DFT results

| crystal | system | method | remark | result |
|---|---|---|---|---|
| MoO2Br2(a) → MoO2Br(a) + Br(a) on Si-terminated t-MoSi2(112) predosed to a coverage of 8.1 Cl atoms/nm² | 1.24 nm² surface supercell | rev-vdW-DF2 | this method missed its lab check on clean surfaces' barriers; the layer has a lower arrangement that the search missed; the barrier may be far too high, as the path may not begin at the reactant's lowest pose; the saddle has no imaginary mode on a rigid slab; the surface itself rearranges; the layer rearranges into a higher form than its reference, and a lower one may exist; may include a further rebuilding of the surface | energy of the transition state relative to the gas-phase reactant 0.69 eV |
| the reaction AlH3(N(CH3)3)* → AlH3* + N(CH3)3* on Ru(0001) precovered with 9.8 O per nm² | 1.02 nm² cell | rev-vdW-DF2 | this method missed its lab check on clean surfaces' barriers; the barrier may be too high, as the path starts above the reactants' lowest state; any barrier to entering the layer is left out | energy of the transition state relative to the gas-phase reactant -2.04 eV |
| reaction Ir(EtCp)(cod)* → Ir(cyclo[CCH2CH2CHCHCH2CH2CH])(EtCp)* + H* on Ir(111) precovered with 5.6 CO per nm² | 1.61 nm² cell, cod: 1,5-cyclooctadiene | RPBE//rev-vdW-DF2 | the barrier may be too high, as the path starts above the reactants' lowest state; any barrier to entering the layer is left out | energy of the transition state relative to the gas-phase reactant 2.88 eV |
| reaction Rh(cod)(Cp)* → Rh(cod)* + (Cp)* on Rh(111) precovered with 1.3 (Cp) per nm² | 1.57 nm² cell, cod: 1,5-cyclooctadiene | r2SCAN+rVV10//rev-vdW-DF2 | the same calculation in rev-vdW-DF2 missed its lab check on clean surfaces' barriers; the path may rise further; any barrier to entering the layer is left out; only an estimate, as no saddle converged; the slab's lower magnetic state isn't used | energy of the transition state relative to the gas-phase reactant -0.93 eV |
| the reaction cyclo[CH2CH2CH2CH2CH2CH2CHCH]* → cyclo[CH2CH2CH2CHCH2CH2CHCH]* + H* on Al/Cu-terminated θ-CuAl2(101) | - | RPBE//rev-vdW-DF2 | - | energy of the transition state relative to the gas-phase reactant 2.01 eV |
| dissociation of adsorbed AlI3 into adsorbed AlI2 and I on PF3-precovered Al/Co-terminated CoAl(110) (3.3 PF3/nm²) | 0.91 nm² surface supercell | optB88-vdW//rev-vdW-DF2 | the same calculation in rev-vdW-DF2 missed its lab check on clean surfaces' barriers; the layer rearranges into a higher form than its reference, and a lower one may exist | energy of the transition state relative to the gas-phase reactant -1.83 eV; energy of the transition state less that on the clean surface, both relative to the gas 1.45 eV |
| reaction Ni(Me-amd)2* → Ni(CH3NC(CH3)NCH2)(Me-amd)* + H* on Ni/Si-terminated NiSi(111) precovered with 2.6 Si per nm² | 1.54 nm² cell, Me-amd: N,N'-dimethylacetamidinate | RPBE//rev-vdW-DF2 | the saddle has no imaginary mode on a rigid slab; DFT didn't follow the whole path | energy of the transition state relative to the gas-phase reactant 0.92 eV |
| fragmentation of surface-bound Al(CH3)2Cl into surface-bound Al(CH3)Cl and CH3 on IrAl(110) with Al/Ir termination and a pre-existing Ir adlayer of 15.6 atoms nm⁻² | 1.02 nm² surface supercell | rev-vdW-DF2 | this method missed its lab check on clean surfaces' barriers; further bonds break past the saddle | energy of the transition state relative to the gas-phase reactant -2.27 eV |
| the reaction NiCp(NO)* → Ni(cyclo[CCHCHCHCH])(NO)* + H* on Si-terminated NiSi2(111) precovered with 7.8 Cl per nm² | 1.15 nm² cell | optB88-vdW//rev-vdW-DF2 | the same calculation in rev-vdW-DF2 missed its lab check on clean surfaces' barriers; the surface itself rearranges; the layer rearranges into a higher form than its reference, and a lower one may exist; any barrier to entering the layer is left out | energy of the transition state relative to the gas-phase reactant 1.89 eV |
| the reaction Si2H6* → SiH3SiH2* + H* on Si-terminated PtSi(011) (axes b < a < c) precovered with 15.8 Si per nm² | 1.58 nm² cell | RPBE//rev-vdW-DF2 | the search may have missed a lower arrangement of the layer | energy of the transition state relative to the gas-phase reactant 0.89 eV |
| the reaction CH3CH2I* → CH2CH2I* + H* on Mo(110) precovered with 4.5 N(CH3)2 per nm² | 1.12 nm² cell | r2SCAN+rVV10//rev-vdW-DF2 | the same calculation in rev-vdW-DF2 missed its lab check on clean surfaces' barriers; the layer rearranges into a higher form than its reference, and a lower one may exist; a lower path, on which other bonds change too, may exist; a reactant or product has no intact minimum | energy of the transition state relative to the gas-phase reactant 0.37 eV |
| reaction Ru(EtCp)2* → Ru(cyclo[C(CHCH3)CHCHCHCH])(EtCp)* + H* on Al-terminated RuAl(100) precovered with 1.9 CH3CH(CH2)CH3 per nm² | 1.61 nm² surface supercell | r2SCAN+rVV10//rev-vdW-DF2 | the same calculation in rev-vdW-DF2 missed its lab check on clean surfaces' barriers; any barrier to entering the layer is left out | energy of the transition state relative to the gas-phase reactant 0.11 eV |
| WCl5(a) → WCl4(a) + Cl(a) on Si-terminated t-WSi2(112) predosed to a coverage of 7.2 H atoms/nm² | 1.24 nm² surface supercell | r2SCAN+rVV10//rev-vdW-DF2 | the same calculation in rev-vdW-DF2 missed its lab check on clean surfaces' barriers; the surface itself rearranges; the layer rearranges into a higher form than its reference, and a lower one may exist | energy of the transition state relative to the gas-phase reactant -1.25 eV; energy of the transition state less that on the clean surface, both relative to the gas 1.87 eV |
| reaction Al(C2H5)2(EtCp)* → Al(C2H5)2* + (EtCp)* on Al-terminated NiAl(100) | - | optB88-vdW//rev-vdW-DF2 | the same calculation in rev-vdW-DF2 missed its lab check | energy of the transition state relative to the gas-phase reactant -2.33 eV |
| decomposition of chemisorbed or physisorbed SiCl2I2 to surface-bound SiCl2I and I on Si/Ti-terminated Ti5Si3(0001) | - | RPBE//rev-vdW-DF2 | the program warned about an electronic state; it probably has a faster way to split; a reactant or product has no intact minimum | energy of the transition state relative to the gas-phase reactant -1.27 eV |
| SiH2Cl2(a) → SiH2Cl(a) + Cl(a) on Si-terminated Mo3Si(110) predosed to a coverage of 5.9 I atoms/nm² | 1.35 nm² surface supercell | r2SCAN+rVV10//rev-vdW-DF2 | the same calculation in rev-vdW-DF2 missed its lab check on clean surfaces' barriers; the saddle has no imaginary mode on a rigid slab; the layer rearranges into a higher form than its reference, and a lower one may exist; any barrier to entering the layer is left out; DFT didn't follow the whole path | energy of the transition state relative to the gas-phase reactant 1.71 eV |
| the reaction Ni(CH2CHCH2)(Cp)* → Ni(CH2CHCH)(Cp)* + H* on Ni-terminated δ-Ni2Si(100) (axes b < a < c) precovered with 7.6 H per nm² | 1.05 nm² cell | rev-vdW-DF2 | this method missed its lab check on clean surfaces' barriers; the barrier may be too high, as the path starts above the reactants' lowest state; the layer rearranges into a higher form than its reference, and a lower one may exist | energy of the transition state relative to the gas-phase reactant -0.91 eV |
| reaction AlH3(N(CH3)3)* → AlH2(N(CH3)3)* + H* on Al/Rh-terminated RhAl(110) precovered with 11.9 F per nm² | 1.01 nm² surface supercell | RPBE//rev-vdW-DF2 | the layer has a lower arrangement that the search missed; the saddle has no imaginary mode on a rigid slab; the surface itself rearranges; counts from the reactant's rearranged layer; may include a further rebuilding of the surface; any barrier to entering the layer is left out; the saddle is mainly another motion than the bond's breaking | energy of the transition state relative to the gas-phase reactant -2.81 eV |
| the reaction SiH3N(CH3)2* → N(CH3)2* + SiH3* on Co/Si-terminated CoSi(100) precovered with 1.9 (Cp) per nm² | 1.56 nm² cell | RPBE//rev-vdW-DF2 | - | energy of the transition state relative to the gas-phase reactant 0.63 eV |
| the reaction HN(CH3)2* → N(CH3)2* + H* on Al-terminated γ-TiAl(110) precovered with 8.8 C per nm² | 1.37 nm² cell | RPBE//rev-vdW-DF2 | the layer has a lower arrangement that the search missed; the surface itself rearranges; counts from the reactant's rearranged layer; may include a further rebuilding of the surface; the layer is metastable; any barrier to entering the layer is left out | energy of the transition state relative to the gas-phase reactant -0.50 eV |